Computed values

At the r²SCAN level, an O atom (bonded to 1 In, 1 Ga and 1 Zn; 3.47 Å from the defect) at interstitial H (charge +1; as a hydroxyl; nearest metals Ga at 2.3 Å, Zn at 2.5 Å, Zn at 2.6 Å, Ga at 2.6 Å and Zn at 2.8 Å) in non-crystalline InGaZnO4 formed by cooling at 270 kelvin per picosecond (remark: such values missed their lab check; a learned potential made the glass; includes a lasting rearrangement of the glass) shows an electric quadrupole coupling constant C_Q of the O-17 nucleus of 4.34 MHz and an asymmetry ηQ of the quadrupole coupling tensor of 0.52.